{"compound": "FeMg3Ca4Si8O24", "space_group": "#1", "method": "r2SCAN+U", "hole mass along the a-axis [m0]": 48}
{"compound": "Tl2NdBiS4", "space_group": "P2/m", "method": "r2SCAN+rVV10", "effective mass of holes at 6° to the ab-plane normal [m0]": 0.30, "effective mass of holes in the b direction [m0]": 0.53, "m* of holes at 6° from the a-axis [m0]": 0.55}
{"compound": "C32H36N8O2Tl2", "space_group": "#2", "method": "r2SCAN+rVV10", "hole effective mass m_h* at 12° to the [1−11] axis [m0]": 11, "hole effective mass m_h* at 8° to the [1−1−1] axis [m0]": 42}
{"compound": "CrSbSe3", "space_group": "Pnma", "method": "r2SCAN+rVV10", "hole mass along the a-axis [m0]": 0.67, "effective mass of holes in the b direction [m0]": 0.68, "hole mass parallel to the c-axis [m0]": 1.1}
{"compound": "NH4KI2", "space_group": "#141", "method": "DFT-r2SCAN", "m_h* (ab plane) [m0]": 2.6, "hole mass parallel to the c-axis [m0]": 2.9}
{"compound": "CaAg2ZrF8", "space_group": "Pmmm", "method": "DFT-r2SCAN", "effective mass of holes in the b direction [m0]": 5.4, "hole mass along the a-axis [m0]": 38}
{"compound": "cesium gold sulfide CsAuS3", "space_group": "#15", "method": "r2SCAN+rVV10", "m_h at 2° to the (100) plane normal [m0]": 1.4, "hole effective mass m_h* at 2° from [001] [m0]": 2.8, "effective mass of holes in the b direction [m0]": 4.2}
{"compound": "C4H6N2O4S", "space_group": "#2", "method": "r2SCAN+rVV10", "m_h at 19° to the (100) plane normal [m0]": 20, "hole effective mass m_h* at 20° from [001] [m0]": 33}
{"compound": "Y2ScInS6", "space_group": "R3", "method": "DFT-r2SCAN", "m_h* (ab plane) [m0]": 2.2, "hole mass parallel to the c-axis [m0]": 0.78}
{"compound": "C16H10Se4", "space_group": "P21/c", "method": "r2SCAN+rVV10", "hole mass parallel to the c-axis [m0]": 3.8, "effective mass of holes in the b direction [m0]": 9.7, "hole effective mass perpendicular to the bc plane [m0]": 22}
{"compound": "lithium yttrium vanadium sulfide Li3Y3VS8", "space_group": "#166", "method": "DFT-r2SCAN", "m_h* (ab plane) [m0]": 18, "hole mass parallel to the c-axis [m0]": 24}
{"compound": "Ag2YSbSe4", "space_group": "#10", "method": "DFT-r2SCAN", "hole effective mass m_h* at 19° from [001] [m0]": 0.089, "m_h at 19° to the (100) plane normal [m0]": 0.51, "effective mass of holes in the b direction [m0]": 0.67}
{"compound": "HgAsBr", "space_group": "#11", "method": "r2SCAN+rVV10", "hole effective mass m_h* at 6° from [001] [m0]": 0.32, "m_h at 6° to the (100) plane normal [m0]": 0.97, "effective mass of holes in the b direction [m0]": 2.5}
{"compound": "magnesium indium sulfide Mg2In2S5", "space_group": "#160", "method": "r2SCAN+rVV10", "m_h* (ab plane) [m0]": 1.8, "hole mass parallel to the c-axis [m0]": 10}
{"compound": "K4OBrCl", "space_group": "Cmcm", "method": "r2SCAN+rVV10", "hole mass along the a-axis [m0]": 1.2, "hole mass parallel to the c-axis [m0]": 1.2}
{"compound": "BaCo2(AsO4)2", "space_group": "P-1", "method": "r2SCAN+U", "m_h at 19° to the (100) plane normal [m0]": 6.0, "effective hole mass along a direction 19 degrees from the crystallographic b axis [m0]": 21}
{"compound": "BaTi3B4O12", "space_group": "#5", "method": "r2SCAN+U", "effective mass of holes at 16° to the ab-plane normal [m0]": 11}
{"compound": "Pb(NH3)2Br2", "space_group": "C2/m", "method": "r2SCAN+rVV10", "hole mass parallel to the c-axis [m0]": 1.4, "effective mass of holes in the b direction [m0]": 3.5, "hole effective mass perpendicular to the bc plane [m0]": 4.8}
{"compound": "GaSrH4I", "space_group": "#12", "method": "DFT-r2SCAN", "m* of holes at 13° from the a-axis [m0]": 2.1, "effective mass of holes in the b direction [m0]": 3.8, "effective mass of holes at 13° to the ab-plane normal [m0]": 14}
{"compound": "lithium yttrium plutonium telluride Li2YPuTe4", "space_group": "#10", "method": "r2SCAN+rVV10", "effective mass of holes in the b direction [m0]": 0.30, "hole effective mass m_h* at 13° from [001] [m0]": 0.68, "m_h at 13° to the (100) plane normal [m0]": 3.7}
{"compound": "bismuth selenide BiSe2", "space_group": "#12", "method": "r2SCAN+rVV10", "effective mass of holes in the b direction [m0]": 0.31, "effective mass of holes at 12° to the ab-plane normal [m0]": 0.47, "m* of holes at 12° from the a-axis [m0]": 1.1}
{"compound": "Rb2AuAs", "space_group": "Cmcm", "method": "r2SCAN+rVV10", "effective mass of holes in the b direction [m0]": 1.6, "hole mass along the a-axis [m0]": 2.0, "hole mass parallel to the c-axis [m0]": 3.3}
{"compound": "BaSr2Y6O12", "space_group": "P-6", "method": "DFT-r2SCAN", "m_h* (ab plane) [m0]": 10, "hole mass parallel to the c-axis [m0]": 4.8}
{"compound": "CuMg2Cl6", "space_group": "C2/m", "method": "r2SCAN+rVV10", "effective mass of holes in the b direction [m0]": 0.68, "hole mass along the a-axis [m0]": 3.7}